Computed values

According to r2SCAN+rVV10 on rev-vdW-DF2 geometries, an ordered monolayer of the phosphonic acid C8H19O3P (R-PO(OH)2 → RPO3* + H2, R = octyl) on clean Mo(110) (4.09 molecules per nm², 2 per cell) (remark: not checked against measurements) has a reaction energy per molecule relative to the uncoated surface and gas-phase molecules (negative = favorable) of -4.01 eV and a work function of the unfunctionalized surface of 4.77 eV. According to rev-vdW-DF2, an ordered monolayer of the alkyne C10H18 (R-C≡CH → RCC* + ½ H2, R = octyl) on clean Cu(111) (3.64 molecules per nm², 1 per cell) (remark: not checked against measurements) has a reaction energy per molecule relative to the uncoated surface and gas-phase molecules (negative = favorable) of -1.31 eV, an area-normalized reaction energy with respect to the uncoated substrate and the vapor (negative values favorable) of -4.8 eV/nm² and a work function of the unfunctionalized surface of 5.07 eV. According to BEEF-vdW on rev-vdW-DF2 geometries, an ordered monolayer of the carboxylic acid C12H24O2 (R-COOH → RCOO* + H*, R = undecyl, H* on a surface anion) on pristine (101) face of TiO2 in the anatase structure (2.58 molecules per nm², 1 per cell) (remark: not checked against measurements) has a reaction energy per molecule relative to the uncoated surface and gas-phase molecules (negative = favorable) of -1.53 eV. According to rev-vdW-DF2, an ordered monolayer of the phosphonic acid C11H25O3P (R-PO(OH)2 → RPO3H* + H*, R = undecyl, H* on a surface anion) on (001) face of bare monoclinic HfO2 (3.79 molecules per nm², 1 per cell) (remark: not checked against measurements; includes a rearrangement of the surface) has a reaction energy per molecule relative to the uncoated surface and gas-phase molecules (negative = favorable) of -4.26 eV and an area-normalized reaction energy with respect to the uncoated substrate and the vapor (negative values favorable) of -16.1 eV/nm². At the r2SCAN+rVV10 on rev-vdW-DF2 geometries level, an ordered monolayer of the thiol C11H24OS (R-SH → RS* + ½ H2, R = 11-hydroxyundecyl) on bare W(110) (3.54 molecules per nm², 1 per cell) (remark: not checked against measurements) shows a reaction energy per molecule relative to the uncoated surface and gas-phase molecules (negative = favorable) of -3.56 eV and a work function of the unfunctionalized surface of 5.01 eV. According to BEEF-vdW on rev-vdW-DF2 geometries, an ordered monolayer of the thiol C6H5F9S (R-SH → RS* + H*, R = 1H,1H,2H,2H-perfluorohexyl, H* on a surface anion) on bare (0001)-oriented α-Al2O3 substrate (2.04 molecules per nm², 2 per cell) (remark: not checked against measurements) has a reaction energy per molecule relative to the uncoated surface and gas-phase molecules (negative = favorable) of -2.07 eV. At the rev-vdW-DF2 level, an ordered monolayer of the phosphonic acid C11H26NO3P (R-PO(OH)2 → RPO3H* + ½ H2, R = 11-aminoundecyl) on clean Ru(0001) (3.17 molecules per nm², 1 per cell) (remark: not checked against measurements) shows a reaction energy per molecule relative to the uncoated surface and gas-phase molecules (negative = favorable) of -2.91 eV, an area-normalized reaction energy with respect to the uncoated substrate and the vapor (negative values favorable) of -9.2 eV/nm² and a work function of the unfunctionalized surface of 5.34 eV.